rhombohedral LAO in R-3c, point defect N(O), net magnetization 1 μB (q = +4), 0 μB (q = +3) by r2SCAN (remark: it has rearranged away from the named sites; one charge would lose its carrier to a band; this method missed its lab check) -> (4+/3+) thermodynamic transition level above the valence band edge -0.25 eV, (4+/3+) thermodynamic transition level below the conduction band edge 4.64 eV
As on Ga's site in free-standing monolayer GaSe by r²SCAN+rVV10 (remark: such values missed their lab check) -> (0/-) thermodynamic transition level above the valence band edge 2.05 eV, (0/-) thermodynamic transition level below the conduction band edge 0.54 eV, ε(0/-1) vs. vacuum -4.03 eV
α-gallium(III) nitride, Cd(Ga)-Cd(Ga) associate, net magnetization 2 μB (q = 0), 1 μB (q = -1) by r2SCAN (remark: this method missed its lab check) -> (0/-) thermodynamic transition level above the valence band edge 0.25 eV, (0/-) thermodynamic transition level below the conduction band edge 2.12 eV
β-gallium(III) oxide in C2/m, point defect K(Ga), Ga site with O coordination number 6 and average bond distance 2.00 Å, supercell moment 1 μB for charge -1, 0 μB for charge -2 by HSE06 (remark: one charge is never the lowest (negative U)) -> (-/2-) thermodynamic transition level above the valence band edge 1.60 eV, (-/2-) thermodynamic transition level below the conduction band edge 2.61 eV
2H-molybdenum ditelluride in P63/mmc, point defect N(i) by r²SCAN+rVV10 with HSE06 band edges (remark: a lower state may be missing) -> (+/0) thermodynamic transition level above the valence band edge 0.49 eV, (+/0) thermodynamic transition level below the conduction band edge 0.70 eV
rhombohedral BTO, point defect W(i) by DD-RSH-CAM (remark: a lower state may be missing; spin-orbit coupling matters here, and is left out; less sure for a partly filled d or f shell; an unsure finite-size correction; the guest may have taken a host atom's site; this method missed its lab check) -> (6+/5+) thermodynamic transition level above the valence band edge 2.57 eV, (6+/5+) thermodynamic transition level below the conduction band edge 2.62 eV
rock-salt magnesia, point defect C(O), spin-polarized, total moment 1 μB at charge state +3 and 2 μB at charge state +2, not the lowest-energy structure but a metastable one at charge state +3 by HISS (remark: it has rearranged away from the named sites; one charge is never the lowest (negative U); this method missed its lab check) -> (3+/2+) thermodynamic transition level above the valence band edge 1.76 eV, (3+/2+) thermodynamic transition level below the conduction band edge 6.05 eV
interstitial Co in amorphous WO3, ensemble mean over amorphous models, lowest-energy site in each by r²SCAN+rVV10 on r²SCAN geometries (remark: not checked against measurements; a learned potential made the glass) -> (3+/2+) thermodynamic transition level above the valence band edge 0.97 eV
an adatom of Sn on free-standing monolayer 1T-HfS2 by HSE06 (remark: depends on the cell's size; such values missed their lab check) -> (0/-) thermodynamic transition level above the valence band edge 2.23 eV, (0/-) thermodynamic transition level below the conduction band edge -0.05 eV, ε(0/-1) vs. vacuum -4.83 eV, (-/2-) thermodynamic transition level above the valence band edge 2.71 eV, (-/2-) thermodynamic transition level below the conduction band edge -0.53 eV, ε(-1/-2) vs. vacuum -4.35 eV
zinc-blende gallium(III) arsenide in F-43m, As(Ga)-Mg(Ga) associate, most stable configuration of each charge state by DD-r²SCAN -> (0/-) thermodynamic transition level above the valence band edge 1.04 eV, d(ET − EV)/dp, 0/-1 level 22 meV/GPa, ∂(E_CBM − ε(0/-1))/∂P 92 meV/GPa
stibnite antimony sulfide in Pnma, point defect Ca(Sb), 4c site, 6-fold coordinated by sulfur, average site–S distance 2.84 Å by DD-RSH-CAM (remark: a lower state may be missing; this method missed its lab check) -> (+/-) thermodynamic transition level above the valence band edge 0.53 eV, (+/-) thermodynamic transition level below the conduction band edge 1.28 eV
Ga3AlP4 in P-43m, interstitial B, an ordered alloy by G0W0 from r²SCAN + r²SCAN relaxation energies (remark: a lower state may be missing; a charge may not be stable; not converged with the cell's size; not checked against measurements) -> (3+/+) thermodynamic transition level above the valence band edge 0.24 eV, (+/0) thermodynamic transition level above the valence band edge 1.74 eV, (0/-) thermodynamic transition level above the valence band edge 1.71 eV
Ru_Mo in free-standing monolayer 2H-MoS2 by HSE06 (remark: a charge is only barely stable; such values missed their lab check) -> (0/-) thermodynamic transition level above the valence band edge 2.12 eV, (0/-) thermodynamic transition level below the conduction band edge 0.10 eV, ε(0/-1) vs. vacuum -4.26 eV
hexagonal lanthana in P-3m1, point defect Sn(La), spin-polarized, total moment 0 μB at charge state +1 and 1 μB at charge state 0, not the lowest-energy structure but a metastable one at charge state 0 by HSE06 (remark: one charge is never the lowest (negative U)) -> (+/0) thermodynamic transition level above the valence band edge 3.51 eV, (+/0) thermodynamic transition level below the conduction band edge 1.73 eV
3C-gallium(III) phosphide, S(P)-Va(Ga) associate, most stable configuration of each charge state by r2SCAN (remark: not checked against measurements) -> (-/2-) thermodynamic transition level above the valence band edge 0.65 eV, d(ET − EV)/dp, -1/-2 level -7 meV/GPa, ∂(E_CBM − ε(-1/-2))/∂P -12 meV/GPa
interstitial Ge in amorphous ZrO2, ensemble mean over amorphous models, lowest-energy site in each by PBEsol on r²SCAN geometries (remark: not checked against measurements; a learned potential made the glass) -> (4+/2+) thermodynamic transition level above the valence band edge 1.93 eV
B-Nb2O5 in C2/c, Ba on Nb's site by DD-RSH-CAM -> (-/3-) thermodynamic transition level above the valence band edge 2.88 eV, (-/3-) thermodynamic transition level below the conduction band edge 1.94 eV
rhombohedral bismuth(III) selenide, point defect Pt(Bi) by r²SCAN+rVV10 with HSE06 band edges (remark: spin-orbit coupling matters here, and is left out; less sure for a partly filled d or f shell; a charge may not be stable; this method missed its lab check) -> (+/-) thermodynamic transition level above the valence band edge 0.73 eV, (+/-) thermodynamic transition level below the conduction band edge 0.08 eV
interstitial Ni in amorphous WO3, ensemble mean over amorphous models, lowest-energy site in each by r2SCAN (remark: not checked against measurements; a learned potential made the glass; charge or spin leaves the guest in some cells) -> (3+/2+) thermodynamic transition level above the valence band edge 0.49 eV
an extra Au atom in amorphous La2O3, mean over cells' lowest sites by PBEsol on r²SCAN geometries (remark: not checked against measurements; a learned potential made the glass; a charge between them is left out, as it didn't stay on the guest) -> (3+/+) thermodynamic transition level above the valence band edge 0.43 eV
α-aluminum oxide in R-3c, Zr(Al)-Zr(Al) associate, most stable configuration of each charge state by r2SCAN (remark: the spin is unsure; its two charges lie on unlike sites or axes; not checked against measurements) -> (0/-) thermodynamic transition level above the valence band edge 5.78 eV, d(ET − EV)/dp, 0/-1 level 21 meV/GPa, ∂(E_CBM − ε(0/-1))/∂P 28 meV/GPa
α-quartz silicon dioxide in P3221, Al(Si)-F(i) associate, net magnetization 0 μB (q = 0), 1 μB (q = -1) by r2SCAN (remark: the same atoms are lower as another defect; this method missed its lab check) -> (0/-) thermodynamic transition level above the valence band edge 1.36 eV, (0/-) thermodynamic transition level below the conduction band edge 5.25 eV
amorphous indium gallium zinc oxide (In:Ga:Zn = 2:1:3 in atomic ratio) with interstitial oxygen, at a site where it rests at charge 0 as a peroxide ion, with O bonded to Zn at 2.01 Å, Ga at 2.13 Å, Zn at 2.39 Å, and O bonded to Zn at 1.98 Å, Zn at 2.09 Å, In at 2.50 Å by HSE06 (remark: a learned potential made the glass; not checked against measurements, and a related check on crystals missed; one site in one model; includes a lasting rearrangement of the glass) -> (0/2-) thermodynamic transition level above the valence band edge 1.71 eV
interstitial Au in amorphous Al2O3, ensemble mean over amorphous models, lowest-energy site in each by PBEsol on r²SCAN geometries (remark: not checked against measurements; a learned potential made the glass) -> (3+/+) thermodynamic transition level above the valence band edge 0.05 eV, (+/-) thermodynamic transition level above the valence band edge 1.98 eV